## In2Se3-tet on GaS
HSE06 with r2SCAN's spin-orbit shift results
computed lower sheet's gap: 3.30 eV
computed upper sheet's gap: 1.50 eV

## Fm-3m RbCl(110) on P21/c Pb2O3(100)
r2SCAN+rVV10 results
work of separation: 0.326 J/m²
shortest distance across: 2.78 Å
interface dipole: -0.435 eV

## AlAs$_{0.625}$Sb$_{0.375}$/Al$_{0.1875}$Ga$_{0.8125}$As$_{0.4375}$Sb$_{0.5625}$ heterostructure, strained to InP (001)
HSE06+SOC results
electron barrier from the first layer into the second: -0.0727 eV
hole barrier from the first layer into the second: -0.487 eV
computed first layer's gap: 1.52 eV
computed second layer's gap: 0.962 eV

## C2/c Cu$_{6}$Sn$_{5}$(110)/Pbam Ru$_{5}$Si$_{3}$(010) interface
r2SCAN+rVV10 results
work of separation: 3.06 J/m²
shortest distance across: 2.41 Å
contact potential: -0.244 eV

## P63/mmc La(0001) on P-3m1 CaMg2Bi2(0001), fit 2
r2SCAN+rVV10 with HSE06 band edges results
remark: this method failed a lab check: a barrier's change between two metals on one substrate
electron barrier: 0.371 eV

## ZnO/Mg$_{0.25}$Cd$_{0.25}$Zn$_{0.5}$O heterostructure, strained to ZnO (10$\bar{1}$0)
HSE06+SOC results
remark: this method failed a lab check: barrier for holes
hole barrier from the first layer into the second: 0.227 eV

## R-3c Al2O3(0001) on R-3m Ba3As2O8(0001)
r2SCAN+rVV10 with HSE06 band edges results
valence offset (film less substrate): 0.131 eV
conduction offset (film less substrate): 2.06 eV

## I4/mmm Li$_{2}$CN$_{2}$(101) on R3m GeTe(11$\bar{2}$0)
r2SCAN+rVV10 with HSE06 band edges results
valence offset (film less substrate): -1.49 eV
conduction offset (film less substrate): 2.72 eV